Simulation summary

formula & symmetry & method & E$_f$ [eV atom⁻¹] \\
\hline
HfSc$_2$N$_2$ & R-3m, rhombohedral & GGA-PBEsol & -1.65 \\
AuNaGe & Imm2, orthorhombic & r²SCAN & -0.34 \\